Relaxed structures from a DFT study of Zr on Si's site near the interface of orthorhombic Hf0.5Zr0.5O2(100) on amorphous SiO2

They can include metastable forms and reference structures, such as a clean host or a free molecule. Learned potentials proposed many of the starting structures, and made any amorphous part.

A periodic cell (Hf25O174Si36Zr26, charge +4), relaxed in r2SCAN:
261
Lattice="11.3069 0 0 0.0483 11.343 0 0 0 25.8547" pbc="T T T"
O 9.737 7.967 0.013
O 2.89 5.983 0.092
O 11.223 10.263 0.057
O 6.756 1.081 0.167
O 4.949 7.67 0.247
O 7.291 8.832 0.249
O 9.326 1.903 0.299
O 0.394 6.786 0.31
O 2.503 10.938 0.318
O 4.893 4.152 0.399
Zr 2.411 1.841 1
Zr 9.13 4.107 0.981
Hf 1.13 5.002 1.054
Zr 0.037 8.609 1.215
Hf 3.637 9.377 1.156
Zr 4.672 5.871 1.31
Zr 6.867 10.704 1.26
Hf 10.478 0.611 1.436
Hf 5.926 2.786 1.355
Hf 8.249 7.397 1.409
O 8.822 10.739 1.739
O 4.261 1.601 1.779
O 10.953 3.692 1.848
O 6.619 6.204 1.866
O 1.928 8.454 1.859
O 7.697 3.324 2.444
O 5.352 10.084 2.413
O 0.96 1.08 2.466
O 2.047 3.388 2.471
O 3.147 5.578 2.595
O 8.919 5.611 2.592
O 9.934 7.933 2.56
O 6.494 1.034 2.748
O 4.206 7.895 2.696
O 11.066 10.234 2.693
O 0.705 6.158 2.925
O 5.293 4.077 2.99
O 7.514 8.666 2.978
O 3.042 10.707 2.98
O 9.809 1.62 3.111
Zr 4.639 0.519 3.641
Zr 0.275 2.843 3.647
Zr 7.091 5.118 3.668
Zr 2.46 7.331 3.65
Zr 9.295 9.704 3.73
Hf 7.971 1.816 4.03
Hf 3.457 4.085 4.015
Hf 10.315 6.327 4.031
Hf 5.696 8.589 3.995
Hf 1.285 10.883 3.99
O 3.537 1.999 4.463
O 10.364 4.258 4.513
O 5.867 6.536 4.516
O 1.276 8.799 4.486
O 8.108 11.105 4.535
O 0.549 1.276 5.04
O 7.322 3.558 5.07
O 2.806 5.815 5.114
O 9.6 8.104 5.071
O 5.099 10.344 5.054
O 1.712 3.557 5.242
O 8.486 5.843 5.227
O 6.199 1.302 5.347
O 3.972 8.089 5.288
O 10.752 10.388 5.271
O 9.21 2.021 5.749
O 4.717 4.255 5.725
O 0.233 6.53 5.711
O 6.991 8.824 5.696
O 2.537 11.085 5.7
Zr 2.34 1.81 6.302
Zr 9.171 4.083 6.275
Zr 4.613 6.352 6.305
Zr 0.104 8.637 6.281
Zr 6.886 10.904 6.31
Hf 10.403 0.639 6.62
Hf 8.148 7.444 6.62
Hf 3.693 9.694 6.636
Hf 5.875 2.883 6.678
Hf 1.406 5.135 6.667
O 1.982 8.574 7.124
O 4.165 1.753 7.229
O 11.004 3.965 7.158
O 6.452 6.26 7.23
O 8.706 10.865 7.188
O 0.867 1.128 7.603
O 7.673 3.43 7.721
O 3.189 5.668 7.718
O 9.915 7.965 7.65
O 5.44 10.268 7.738
O 8.872 5.668 7.805
O 11.058 10.218 7.819
O 4.378 7.957 7.893
O 6.551 1.176 8.004
O 2.041 3.401 7.97
O 0.8 6.263 8.335
O 7.527 8.59 8.339
O 9.807 1.754 8.434
O 3.1 10.83 8.393
O 5.279 3.99 8.454
Zr 7.101 5.137 8.86
Zr 2.543 7.46 8.876
Zr 9.236 9.753 8.887
Zr 4.766 0.683 9.007
Zr 0.214 2.905 8.966
Hf 1.236 10.846 9.139
Hf 10.281 6.435 9.181
Hf 5.691 8.839 9.342
Hf 7.979 1.924 9.364
Hf 3.452 4.069 9.391
O 1.205 8.771 9.625
O 10.36 4.363 9.85
O 5.96 6.656 9.974
O 8.313 11.302 10.02
O 0.68 1.25 10.114
O 3.589 2.01 10.081
O 9.655 8.175 10.223
O 2.708 5.854 10.299
O 8.507 5.975 10.329
O 7.321 3.708 10.406
O 3.91 8.206 10.437
O 10.728 10.412 10.357
O 5.083 10.513 10.413
O 6.229 1.47 10.639
O 1.63 3.557 10.684
O 7.092 9.068 10.896
O 0.044 6.572 11.041
O 4.662 4.386 11.104
O 2.185 10.855 11.089
O 9.18 2.225 11.162
O 6.349 6.558 11.399
Zr 0.185 8.715 11.448
Zr 2.174 1.554 11.549
Zr 9.035 4.291 11.499
Zr 4.281 6.462 11.564
Hf 10.015 0.426 11.683
Hf 8.289 7.611 11.735
Zr 6.827 11.018 11.712
Hf 1.184 5.248 11.909
Hf 5.84 3.036 12.096
O 1.922 8.32 12.256
Hf 3.379 9.68 12.34
O 0.261 1.479 12.607
O 10.822 4.004 12.57
O 8.507 11.168 12.67
O 3.511 0.614 12.928
O 2.964 5.796 12.94
O 8.576 5.888 12.897
O 9.927 8.175 12.86
O 11.008 10.323 12.949
O 4.535 7.934 12.971
O 6.046 1.235 13.13
O 7.294 3.888 13.206
O 1.831 3.224 13.331
O 7.383 8.427 13.388
Si 0.212 2.844 13.454
O 4.394 3.246 13.531
O 5.36 10.26 13.451
O 0.751 5.852 13.844
Si 4.84 0.448 13.891
Si 10.361 9.261 14.015
Si 7.622 5.271 14.087
O 2.779 9.792 14.266
Si 3.094 3.426 14.444
Si 2.221 6.063 14.432
O 6.315 6.184 14.413
Zr 5.864 8.164 14.353
O 0.332 8.667 14.796
O 10.905 2.606 14.87
O 9.217 9.589 15.114
O 2.846 4.806 15.241
Si 1.874 8.881 15.233
O 2.585 7.399 15.251
O 8.514 5.094 15.415
O 4.774 0.658 15.496
O 2.806 2.241 15.505
O 0.315 0.237 15.974
Si 10.985 1.7 16.215
Si 4.057 1.808 16.439
O 9.492 7.353 16.408
O 4.975 3.158 16.537
O 9.446 1.488 16.649
Si 9.21 8.936 16.622
Si 9.337 5.761 16.661
O 1.755 9.5 16.735
O 10.714 4.949 16.909
Si 0.527 10.471 17.171
O 0.488 2.602 17.284
O 7.44 3.066 17.284
O 7.707 9.117 17.319
O 10.422 9.664 17.418
Si 5.989 3.595 17.731
O 3.65 1.373 17.94
Si 8.633 2.168 17.871
Si 11.027 3.812 18.048
O 6.058 5.184 18.081
O 8.602 5.572 18.069
O 0.871 11.323 18.5
O 7.987 0.986 18.746
O 9.685 3.117 18.671
Si 7.072 8.921 18.862
Si 7.301 5.807 18.962
O 5.513 2.801 19.053
O 0.63 4.403 19.216
O 7.277 7.381 19.241
O 5.47 9.119 19.171
Si 4.238 1.869 19.392
O 1.266 6.96 19.636
O 7.882 9.922 19.823
Si 8.441 0.066 19.988
Si 0.311 10.988 19.981
O 10.028 0.005 20.074
O 0.526 9.409 20.114
O 4.74 0.584 20.206
Si 1.137 5.476 20.277
O 3.253 2.667 20.419
O 7.425 5.046 20.37
O 3.088 8.768 20.396
Si 1.552 8.269 20.55
Si 4.695 8.835 20.598
O 2.604 5.131 20.842
O 1.022 0.468 21.131
O 5.044 4.382 21.236
O 7.933 0.768 21.325
O 5.217 7.473 21.319
Si 3.521 3.95 21.403
O 0.161 5.541 21.582
Si 6.572 4.6 21.663
O 5.066 9.951 21.72
Si 4.706 0.183 21.776
O 1.107 7.937 22.084
O 7.214 3.233 22.21
O 3.277 0.444 22.443
Si 7.238 1.645 22.447
Si 1.695 0.643 22.565
O 5.746 1.057 22.65
O 6.533 5.771 22.798
Si 0.456 6.609 22.762
Si 5.511 7.026 22.847
O 3.274 3.754 23.01
O 1.376 2.098 23.216
O 4.117 6.682 23.603
O 10.425 6.753 23.659
O 1.227 10.895 23.667
O 8.13 1.441 23.793
O 1.619 6.167 23.795
O 6.188 8.21 23.75
Si 2.472 2.902 24.116
Si 2.837 6.894 24.571
O 3.38 1.871 24.992
Si 10.233 6.434 25.237
O 2.655 8.397 25.184
Si 5.899 8.672 25.248
Si 1.153 11.096 25.248
Si 7.95 1.926 25.287
O 1.841 3.6 25.51
O 10.738 4.807 25.565
O 5.229 10.102 25.65
O 7.448 3.423 25.674
O 0.622 1.223 25.791
O 8.695 5.886 25.823

A periodic cell (Hf25O174Si36Zr26, charge +1, net moment 1 μB), relaxed in r2SCAN:
261
Lattice="11.3069 0 0 0.0483 11.343 0 0 0 25.8547" pbc="T T T"
O 9.691 7.993 0.006
O 11.19 10.276 0.035
O 6.737 1.069 0.161
O 2.881 6.006 0.161
O 4.951 7.646 0.215
O 7.269 8.839 0.249
O 9.312 1.886 0.287
O 0.349 6.783 0.315
O 4.878 4.112 0.407
O 2.453 10.917 0.37
Zr 9.119 4.124 0.945
Hf 1.097 4.976 0.943
Zr 2.43 1.845 0.951
Hf 3.56 9.287 1.037
Zr 11.3 8.61 1.188
Zr 4.651 5.84 1.293
Zr 6.837 10.692 1.271
Hf 10.472 0.615 1.437
Hf 5.919 2.779 1.363
Hf 8.236 7.401 1.399
O 8.802 10.742 1.745
O 4.259 1.595 1.783
O 10.925 3.688 1.827
O 6.601 6.199 1.86
O 1.87 8.447 1.877
O 7.697 3.325 2.434
O 2.039 3.415 2.447
O 5.326 10.093 2.41
O 0.945 1.095 2.463
O 8.906 5.614 2.584
O 4.175 7.92 2.65
O 9.917 7.934 2.561
O 3.217 5.592 2.669
O 11.047 10.24 2.686
O 6.493 1.026 2.751
O 0.71 6.131 2.937
O 5.297 4.032 3.011
O 7.489 8.68 2.969
O 3.019 10.732 3.041
O 9.794 1.62 3.116
Zr 4.604 0.514 3.62
Zr 0.273 2.859 3.616
Zr 2.434 7.338 3.614
Zr 7.07 5.122 3.65
Zr 9.275 9.707 3.719
Hf 7.956 1.821 4.022
Hf 3.439 4.086 4.023
Hf 10.316 6.312 4.012
Hf 5.654 8.601 3.961
Hf 1.264 10.892 3.983
O 3.507 1.993 4.472
O 10.339 4.249 4.514
O 5.832 6.541 4.479
O 1.243 8.799 4.496
O 8.095 11.107 4.539
O 0.52 1.291 5.039
O 7.305 3.566 5.069
O 2.766 5.824 5.134
O 9.578 8.103 5.063
O 5.075 10.35 5.055
O 1.689 3.563 5.241
O 8.473 5.843 5.222
O 3.945 8.099 5.255
O 10.717 10.395 5.271
O 6.188 1.308 5.35
O 4.693 4.258 5.729
O 0.192 6.527 5.725
O 6.962 8.821 5.687
O 2.483 11.086 5.73
O 9.175 2.026 5.765
Zr 2.321 1.81 6.292
Zr 9.126 4.095 6.287
Zr 4.587 6.362 6.28
Zr 0.086 8.64 6.265
Zr 6.862 10.902 6.296
Hf 10.379 0.643 6.606
Hf 8.129 7.44 6.597
Hf 3.668 9.691 6.619
Hf 5.868 2.891 6.672
Hf 1.382 5.143 6.66
O 6.442 6.233 7.138
O 1.952 8.568 7.122
O 4.148 1.751 7.222
O 10.966 3.975 7.166
O 8.683 10.858 7.188
O 0.835 1.139 7.607
O 7.641 3.446 7.732
O 3.166 5.667 7.713
O 9.897 7.969 7.652
O 5.418 10.259 7.725
O 8.814 5.694 7.842
O 11.036 10.225 7.815
O 4.329 7.975 7.852
O 6.538 1.174 7.998
O 2.012 3.403 7.958
O 0.77 6.262 8.347
O 7.512 8.578 8.339
O 9.781 1.758 8.442
O 5.258 3.979 8.447
O 3.076 10.827 8.389
Zr 6.992 5.221 8.905
Zr 2.521 7.459 8.873
Zr 9.22 9.745 8.879
Zr 4.754 0.659 8.989
Zr 0.186 2.914 8.955
Hf 1.212 10.854 9.124
Hf 10.24 6.444 9.184
Hf 7.948 1.952 9.349
Hf 5.682 8.767 9.321
Hf 3.437 4.074 9.362
O 1.182 8.781 9.617
O 10.333 4.376 9.848
O 5.774 6.653 9.764
O 3.551 1.99 10.034
O 8.273 11.293 10.005
O 0.641 1.254 10.12
O 9.611 8.171 10.242
O 2.737 5.85 10.281
O 7.316 3.722 10.417
O 8.459 5.987 10.388
O 3.861 8.236 10.441
O 10.704 10.415 10.356
O 5.081 10.499 10.403
O 6.21 1.482 10.626
O 1.617 3.564 10.661
O 7.034 9.007 10.941
O 0.055 6.582 11.028
O 4.655 4.328 11.081
O 2.178 10.87 11.071
O 9.169 2.232 11.169
Zr 0.167 8.716 11.434
Zr 2.178 1.562 11.513
Zr 9.047 4.304 11.514
Zr 4.445 6.48 11.469
Hf 10.02 0.443 11.68
Zr 6.822 11.008 11.678
Hf 8.251 7.583 11.803
Hf 1.25 5.283 11.865
O 6.446 6.384 11.948
Hf 5.89 3.065 12.081
O 1.878 8.373 12.289
Hf 3.372 9.671 12.293
O 0.275 1.496 12.621
O 10.868 4.022 12.554
O 8.504 11.172 12.648
O 3.522 0.657 12.901
O 3.04 5.837 12.873
O 4.54 7.95 12.927
O 9.933 8.192 12.875
O 8.748 5.873 12.992
O 11.007 10.353 12.96
O 6.065 1.244 13.106
O 7.367 3.894 13.23
O 1.888 3.247 13.299
Si 0.264 2.877 13.436
O 5.36 10.273 13.437
O 7.423 8.491 13.464
O 4.469 3.275 13.554
O 0.823 5.877 13.806
Si 4.848 0.464 13.855
Si 10.384 9.276 14.015
Si 7.715 5.268 14.113
Zr 5.856 8.152 14.318
O 2.821 9.841 14.257
Si 3.143 3.47 14.412
Si 2.303 6.109 14.352
O 6.428 6.199 14.511
O 0.361 8.697 14.806
O 11.019 2.655 14.888
O 9.254 9.591 15.141
O 2.913 4.861 15.194
O 2.644 7.437 15.205
Si 1.918 8.915 15.197
O 4.789 0.699 15.467
O 2.834 2.308 15.502
O 8.573 5.055 15.473
O 0.363 0.255 15.991
Si 11.052 1.728 16.213
Si 4.087 1.846 16.413
O 9.535 7.342 16.447
O 5.016 3.188 16.548
O 9.498 1.528 16.614
Si 9.253 8.928 16.637
Si 9.382 5.749 16.702
O 1.802 9.508 16.721
O 10.764 4.947 16.972
Si 0.575 10.469 17.171
O 0.531 2.597 17.327
O 7.478 3.067 17.286
O 7.758 9.108 17.359
O 10.469 9.661 17.426
Si 6.032 3.597 17.744
O 3.677 1.398 17.913
Si 8.672 2.158 17.851
Si 11.059 3.796 18.097
O 6.109 5.179 18.124
O 8.652 5.563 18.117
O 0.909 11.302 18.515
O 8.024 0.95 18.692
O 9.709 3.087 18.691
Si 7.092 8.903 18.883
Si 7.352 5.8 19.01
O 5.562 2.776 19.052
O 5.478 9.051 19.161
O 0.633 4.365 19.295
O 7.338 7.376 19.288
Si 4.27 1.859 19.375
O 1.273 6.918 19.681
O 7.843 9.94 19.856
Si 8.449 0.068 19.974
Si 0.324 10.96 19.986
O 10.078 11.297 20.04
O 0.539 9.381 20.119
O 4.761 0.55 20.156
O 3.298 2.654 20.411
O 7.468 5.045 20.419
Si 1.145 5.446 20.352
O 3.092 8.735 20.389
Si 1.555 8.241 20.581
Si 4.698 8.787 20.598
O 2.611 5.09 20.898
O 0.984 0.461 21.144
O 5.067 4.386 21.196
O 7.968 0.832 21.285
O 5.204 7.434 21.335
Si 3.56 3.919 21.432
O 0.172 5.53 21.649
Si 4.703 0.152 21.733
Si 6.575 4.604 21.693
O 5.087 9.926 21.684
O 1.112 7.926 22.11
O 7.199 3.23 22.242
O 3.264 0.397 22.359
Si 7.236 1.639 22.444
Si 1.698 0.657 22.565
O 5.75 1.028 22.596
O 6.508 5.759 22.83
Si 0.464 6.611 22.831
Si 5.473 7.01 22.885
O 3.378 3.691 23.032
O 1.411 2.138 23.151
O 4.092 6.67 23.639
O 10.413 6.777 23.682
O 6.179 8.211 23.738
O 1.23 10.925 23.674
O 8.108 1.405 23.791
O 1.62 6.178 23.861
Si 2.519 2.859 24.133
Si 2.831 6.93 24.656
O 3.321 1.738 24.962
O 2.663 8.463 25.149
Si 5.891 8.673 25.243
Si 7.934 1.907 25.29
Si 10.198 6.449 25.27
Si 1.143 11.104 25.262
O 1.878 3.587 25.489
O 10.691 4.799 25.522
O 7.44 3.41 25.646
O 5.215 10.099 25.626
O 0.6 1.231 25.787
O 8.647 5.904 25.817

A periodic cell (Hf25O174Si36Zr26, charge +2), relaxed in r2SCAN:
261
Lattice="11.3069 0 0 0.0483 11.343 0 0 0 25.8547" pbc="T T T"
O 9.689 7.996 0.005
O 11.195 10.282 0.03
O 6.74 1.073 0.154
O 2.876 6.011 0.162
O 4.94 7.654 0.216
O 9.314 1.889 0.295
O 0.342 6.779 0.321
O 7.262 8.836 0.259
O 4.874 4.111 0.413
O 2.459 10.925 0.369
Zr 2.44 1.848 0.939
Zr 9.12 4.125 0.945
Hf 1.094 4.972 0.93
Hf 3.557 9.29 1.037
Zr 11.302 8.612 1.178
Zr 4.65 5.845 1.284
Zr 6.84 10.699 1.263
Hf 10.479 0.613 1.431
Hf 5.924 2.779 1.361
Hf 8.239 7.403 1.402
O 8.806 10.735 1.747
O 4.265 1.592 1.784
O 10.926 3.694 1.831
O 6.597 6.201 1.866
O 1.869 8.449 1.888
O 7.702 3.327 2.438
O 2.044 3.417 2.446
O 5.343 10.094 2.42
O 0.951 1.096 2.463
O 8.903 5.617 2.595
O 9.926 7.933 2.562
O 6.504 1.028 2.745
O 3.232 5.596 2.676
O 4.179 7.927 2.66
O 11.055 10.239 2.684
O 5.303 4.023 3.021
O 0.716 6.13 2.951
O 7.499 8.662 2.992
O 3.029 10.728 3.044
O 9.801 1.617 3.117
Zr 4.616 0.513 3.615
Zr 0.278 2.858 3.608
Zr 7.068 5.121 3.648
Zr 2.436 7.335 3.611
Zr 9.28 9.705 3.713
Hf 7.962 1.821 4.014
Hf 3.441 4.084 4.018
Hf 10.318 6.311 4.011
Hf 5.66 8.597 3.964
Hf 1.273 10.889 3.976
O 3.509 1.988 4.475
O 10.339 4.247 4.52
O 5.836 6.537 4.497
O 1.253 8.797 4.51
O 8.098 11.104 4.543
O 0.528 1.286 5.04
O 7.31 3.564 5.073
O 2.768 5.823 5.142
O 9.582 8.101 5.074
O 5.082 10.346 5.062
O 1.69 3.562 5.242
O 8.475 5.842 5.246
O 6.184 1.309 5.339
O 3.953 8.093 5.272
O 10.721 10.39 5.265
O 4.694 4.258 5.735
O 0.188 6.525 5.738
O 6.964 8.815 5.716
O 2.489 11.078 5.738
O 9.177 2.022 5.768
Zr 2.33 1.805 6.278
Zr 9.131 4.091 6.285
Zr 4.59 6.356 6.28
Zr 0.091 8.636 6.257
Zr 6.866 10.902 6.289
Hf 10.386 0.635 6.59
Hf 8.132 7.434 6.604
Hf 3.679 9.683 6.622
Hf 5.877 2.891 6.658
Hf 1.379 5.143 6.655
O 1.958 8.56 7.136
O 4.155 1.751 7.229
O 10.969 3.969 7.168
O 6.44 6.245 7.167
O 8.69 10.841 7.19
O 0.84 1.136 7.607
O 7.646 3.444 7.734
O 3.159 5.663 7.724
O 9.898 7.968 7.676
O 5.428 10.248 7.738
O 11.048 10.218 7.807
O 8.809 5.697 7.883
O 4.336 7.966 7.885
O 6.546 1.166 7.972
O 2.017 3.394 7.952
O 9.791 1.744 8.431
O 5.269 3.994 8.445
O 0.76 6.259 8.367
O 7.518 8.565 8.396
O 3.084 10.821 8.397
Zr 0.197 2.904 8.937
Zr 6.984 5.235 8.916
Zr 2.511 7.456 8.87
Zr 9.235 9.732 8.868
Zr 4.762 0.645 8.966
Hf 1.214 10.857 9.109
Hf 10.232 6.455 9.207
Hf 7.959 1.943 9.306
Hf 3.441 4.07 9.336
Hf 5.692 8.737 9.344
O 1.173 8.78 9.631
O 10.346 4.383 9.833
O 5.83 6.659 9.88
O 3.563 1.986 10.02
O 8.226 11.255 9.971
O 0.649 1.253 10.123
O 2.763 5.846 10.298
O 9.59 8.17 10.299
O 7.346 3.708 10.407
O 10.702 10.417 10.352
O 5.092 10.48 10.424
O 8.429 5.991 10.47
O 3.85 8.23 10.46
O 6.208 1.493 10.585
O 1.634 3.565 10.653
O 9.203 2.196 11.123
O 4.68 4.321 11.062
O 0.067 6.58 11.054
O 6.996 8.942 11.091
O 2.187 10.877 11.052
Zr 0.157 8.714 11.434
Zr 2.2 1.574 11.491
Zr 9.111 4.259 11.481
Zr 4.47 6.444 11.451
Zr 6.865 11.026 11.63
Hf 10.066 0.439 11.691
Hf 1.276 5.279 11.872
Hf 8.258 7.556 11.904
Hf 5.946 3.061 12.023
Hf 3.38 9.662 12.202
O 1.885 8.405 12.297
O 6.405 6.113 12.418
O 10.92 3.994 12.542
O 0.317 1.476 12.631
O 8.538 11.133 12.629
O 3.548 0.626 12.881
O 3.071 5.853 12.878
O 4.616 7.967 12.877
O 9.918 8.204 12.919
O 8.878 5.799 13.014
O 11.046 10.341 12.956
O 6.106 1.253 13.053
O 7.548 3.724 13.192
O 1.933 3.233 13.292
Si 0.31 2.86 13.443
O 5.458 10.327 13.437
O 4.52 3.236 13.534
O 7.371 8.309 13.685
Si 4.878 0.526 13.828
O 0.86 5.853 13.826
O 6.33 5.967 13.907
Si 7.809 5.122 14.017
Si 10.435 9.287 14.04
Zr 5.686 8.487 14.342
O 3.025 9.747 14.277
Si 3.196 3.446 14.397
Si 2.342 6.084 14.365
O 0.446 8.713 14.779
O 11.037 2.639 14.882
O 2.98 4.837 15.183
O 2.7 7.405 15.226
Si 2.003 8.903 15.194
O 9.315 9.618 15.164
O 4.849 0.719 15.443
O 2.874 2.287 15.486
O 8.306 5.19 15.536
O 0.39 0.251 15.998
Si 11.062 1.718 16.218
Si 4.128 1.849 16.411
O 9.54 7.349 16.44
O 5.036 3.204 16.541
O 9.505 1.515 16.609
Si 9.311 5.773 16.712
Si 9.284 8.941 16.657
O 1.869 9.524 16.701
O 10.65 4.879 16.863
Si 0.627 10.461 17.174
O 0.528 2.609 17.324
O 7.493 3.075 17.264
O 7.794 9.132 17.383
O 10.533 9.633 17.431
Si 6.054 3.61 17.742
Si 8.668 2.146 17.842
O 3.726 1.384 17.903
Si 11.016 3.806 18.06
O 6.132 5.196 18.112
O 8.668 5.592 18.162
O 0.967 11.287 18.518
O 7.996 0.948 18.676
O 9.697 3.075 18.688
Si 7.106 8.928 18.906
O 5.582 2.792 19.046
Si 7.348 5.82 19.037
O 0.575 4.459 19.22
O 5.488 9.078 19.165
O 7.333 7.396 19.301
Si 4.299 1.861 19.372
O 1.278 6.958 19.676
O 7.858 9.957 19.883
O 10.042 -0.001 19.971
Si 8.457 0.092 19.968
Si 0.333 10.979 19.982
O 4.799 0.563 20.162
O 0.521 9.402 20.156
Si 1.123 5.479 20.323
O 3.306 2.651 20.389
O 7.453 5.058 20.438
O 3.089 8.77 20.384
Si 1.556 8.268 20.594
Si 4.695 8.805 20.598
O 2.581 5.071 20.852
O 0.975 0.486 21.144
O 5.049 4.404 21.181
O 8 0.873 21.277
O 5.192 7.446 21.331
Si 3.543 3.924 21.409
O 0.162 5.552 21.629
Si 4.716 0.163 21.738
Si 6.55 4.613 21.704
O 5.085 9.934 21.692
O 1.129 7.93 22.122
O 3.27 0.425 22.343
O 7.175 3.241 22.254
Si 7.248 1.651 22.446
Si 1.702 0.67 22.561
O 5.772 1.017 22.606
O 6.479 5.766 22.841
Si 0.461 6.615 22.826
Si 5.456 7.026 22.884
O 3.365 3.704 23.011
O 1.406 2.146 23.154
O 4.072 6.695 23.635
O 10.409 6.779 23.68
O 6.172 8.22 23.739
O 1.246 10.93 23.669
O 8.127 1.421 23.788
O 1.606 6.173 23.866
Si 2.519 2.87 24.122
Si 2.813 6.937 24.657
O 3.329 1.753 24.953
O 2.639 8.467 25.163
Si 5.887 8.677 25.245
Si 7.941 1.913 25.288
Si 10.194 6.45 25.267
Si 1.15 11.108 25.256
O 1.88 3.593 25.483
O 10.687 4.797 25.518
O 5.214 10.104 25.632
O 7.443 3.413 25.65
O 0.607 1.234 25.786
O 8.646 5.906 25.825
